First-principles data

[revPBE] WReO6, atomically thin sheet: N(EF) = 0.225 states/eV per atom
[LDA (VWN)] Zr3N (R-3c), -2.25% biaxial strain in the (0001) plane: N(EF) = 0.875 states/eV per atom
[PBE+D3(BJ)] SnTiS4 (#10), in the unit cell of SnGeS4: N(EF) = 0.140 states/eV per atom
[PBEsol] In4Sb3I3 (P2/m), -1.5% biaxial strain in the (001) plane: N(EF) = 0.317 states/eV per atom, strain energy per atom = 2.140 meV atom⁻¹, average in-plane normal stress (+ tensile, − compressive) = -0.715 GPa
[PBE] TaNiAl2 (#119): N(EF) = 0.741 states/eV per atom, mean magnitude of the group velocity on the Fermi surface = 3.359 10⁵ m/s
[PBEsol] VFe2 (#164): N(EF) = 1.364 states/eV per atom, mean magnitude of the group velocity on the Fermi surface = 2.727 10⁵ m/s, spin polarization ratio near the Fermi energy = 13.04 %, highest spin moment of any atom = 0.949 μB
[optB88-vdW+U] SnCuO2 (#8): N(EF) = 0.272 states/eV per atom
[PBEsol] MnFePt2 (#123), in the unit cell of MnFeNi2 (remark: doubtful): N(EF) = 1.033 states/eV per atom, mean magnitude of the group velocity on the Fermi surface = 3.686 10⁵ m/s, spin polarization ratio near the Fermi energy = 35.00 %
[PBEsol] AgAl (Pmmn), +1.2% biaxial strain in the (010) plane: N(EF) = 0.241 states/eV per atom
[rev-vdW-DF2] ordered Pb3P0.5As1.5 (#166), biaxial ε∥ = +1%, (0001) plane (remark: doubtful: the k-mesh, or the interpolation on it, may be too coarse): N(EF) = 0.183 states/eV per atom
[PBEsol] HfNbNi2 (#123), under an applied pressure of 9 GPa: N(EF) = 1.008 states/eV per atom
[r2SCAN+rVV10] MoReTe4 (P-6m2): N(EF) = 0.363 states/eV per atom, spin polarization ratio near the Fermi energy = 80.91 %, highest spin moment of any atom = 1.017 μB
[r2SCAN] AuAgHg2 (#25), -2.25% biaxial strain parallel to (001), zero out-of-plane strain: N(EF) = 0.303 states/eV per atom
[r2SCAN+SOC] TaZn2 (Fd-3m), -0.5% uniaxial strain along [111]: N(EF) = 0.384 states/eV per atom, strain energy per atom = 0.295 meV atom⁻¹, stress along the uniaxial loading direction (positive for tension) = -1.327 GPa
[LDA (VWN)] PdPbBi (#107): N(EF) = 0.421 states/eV per atom, mean magnitude of the group velocity on the Fermi surface = 8.629 10⁵ m/s
[LDA] Mo2IrCu (#25), under an applied pressure of 4 GPa: N(EF) = 0.659 states/eV per atom, mean magnitude of the group velocity on the Fermi surface = 4.149 10⁵ m/s
[PBE] ordered TiGa0.25Al0.75 (#47), +1.5% biaxial strain parallel to (010), zero out-of-plane strain: N(EF) = 0.875 states/eV per atom, average in-plane normal stress (+ tensile, − compressive) = 3.832 GPa
[LDA] rock-salt TaC, -0.75% axial strain in the [111] direction: N(EF) = 0.323 states/eV per atom, mean magnitude of the group velocity on the Fermi surface = 9.497 10⁵ m/s
[PBEsol] CuO (Fm-3m), at 4 GPa: N(EF) = 0.692 states/eV per atom, mean magnitude of the group velocity on the Fermi surface = 4.858 10⁵ m/s
[revPBE] NiTi2S2Se2 (#12): N(EF) = 0.313 states/eV per atom
[AM05] ScCd4 (#87), -2% axial strain in the [001] direction: N(EF) = 0.549 states/eV per atom
[GFN1-xTB (tight binding)] TiMoS4 (#187), under an applied pressure of 6 GPa: N(EF) = 0.158 states/eV per atom
[PBE] PdNi (#166), +1.5% biaxial strain parallel to (0001), zero out-of-plane strain: N(EF) = 1.658 states/eV per atom, mean magnitude of the group velocity on the Fermi surface = 2.795 10⁵ m/s, spin polarization ratio near the Fermi energy = -82.63 %, highest spin moment of any atom = 0.871 μB, strain energy per atom = 7.272 meV atom⁻¹, average in-plane normal stress (+ tensile, − compressive) = 5.565 GPa
[PBEsol] K2HgBiF6 (Fm-3m): N(EF) = 0.321 states/eV per atom
[rVV10] NbSiC2 (#186), under an applied pressure of 8 GPa: N(EF) = 0.457 states/eV per atom
[LDA] VSSe (#156) (remark: doubtful): N(EF) = 0.848 states/eV per atom, highest spin moment of any atom = 0.000 μB
[PW91] Hf2NbC3 (#164): N(EF) = 0.270 states/eV per atom
[PBEsol] BeGeAs2 (#160): N(EF) = 0.052 states/eV per atom
[PW91] CaF2-type NiSi2: N(EF) = 0.288 states/eV per atom, mean magnitude of the group velocity on the Fermi surface = 6.763 10⁵ m/s
[PBEsol] rock-salt LuSe: N(EF) = 0.478 states/eV per atom, mean magnitude of the group velocity on the Fermi surface = 8.679 10⁵ m/s
[rev-vdW-DF2] Hf2Si2Ge3C (#42): N(EF) = 0.465 states/eV per atom
[LDA] B2NSb (#156): N(EF) = 0.201 states/eV per atom, mean magnitude of the group velocity on the Fermi surface = 4.170 10⁵ m/s